DFT results

With PBE0-D3(BJ)//ωB97X-D3(BJ), we obtain for the gas-phase ion-pair formation e⁻ + 4-ClC6H4NH2 → C6H4Cl⁺ (SMILES Clc1cc[c]cc1) + NH2⁻ + e⁻ (parent molecule: 4-chloroaniline) (remark: not checked against measurements) a 0 K thermochemical limit for the reaction of 12.42 eV.
Calculations on Cl⁻ formation from gaseous GaCl3(CO) by electron-induced ion-pair dissociation, leaving GaCl2(CO)⁺ with CCSD(T)//ωB97X-D3(BJ) (remark: not checked against measurements) yield a 0 K thermochemical limit for the reaction of 8.22 eV.
Calculations on the ion-pair process e⁻ + TaF5(CO) → [TaF5]⁻ + [CO]⁺ + e⁻ (gas phase) with ωB97M-V//ωB97X-D3(BJ) (remark: not checked against measurements) yield a 0 K thermochemical limit for the reaction of 13.40 eV.
Calculations on the gas-phase dissociative electron attachment e⁻ + Mo(CO)2(PF3) → Mo(CO)2⁻ + PF3 with PBE0-D3(BJ)//ωB97X-D3(BJ) (remark: not checked against measurements) yield a 0 K thermochemical limit for the reaction of 1.22 eV.
With PBE0-D3(BJ)//ωB97X-D3(BJ), we obtain for I⁻ formation from gaseous SiHClI2 by electron-induced ion-pair dissociation, leaving SiHClI⁺ (remark: not checked against measurements) a 0 K thermochemical limit for the reaction of 7.70 eV.
With PBE0-D3(BJ)//ωB97X-D3(BJ), we obtain for the gas-phase dissociative electron attachment e⁻ + NiH(acac) → NiH⁻ + acac (acac: acetylacetonato) (remark: not checked against measurements; a ground state's spin is unsure) a 0 K thermochemical limit for the reaction of 3.08 eV.
With ωB97M-V//ωB97X-D3(BJ), we obtain for the gas-phase dissociative ionization e⁻ + ZnCl(OCH2CF3) → Zn(OCH2CF3) + Cl⁺ + 2 e⁻ (remark: not checked against measurements) a 0 K thermochemical limit for the reaction of 17.46 eV.
With r²SCAN-D4//ωB97X-D3(BJ), we obtain for the gas-phase dissociative electron attachment e⁻ + PtMe(cod) → PtMe⁻ + cod (cod: 1,5-cyclooctadiene) (remark: not checked against measurements) a 0 K thermochemical limit for the reaction of 0.96 eV.